Simulation summary

| crystal | case | method | length of the breaking In–C bond [Å] | Mayer bond order of the breaking In–C bond | length of the breaking Si–F bond [Å] | Mayer bond order of the breaking Si–F bond | r(In–F) for the bond being formed [Å] | MBO of the forming In–F bond |
|---|---|---|---|---|---|---|---|---|
| activated complex through which In(CH3)3 and SiF4 exchange ligands in the gas phase to form In(CH3)2F and SiF3CH3 | on the S = 0 spin surface | ωB97X-D3(BJ) | 2.29 | 0.62 | 1.64 | 0.92 | 2.32 | 0.14 |